[r2SCAN meta-GGA] TiPtNi3Al5 (P1, #1): lattice constant a = 3.887 Å, b = 5.278 Å, lattice constant c = 7.081 Å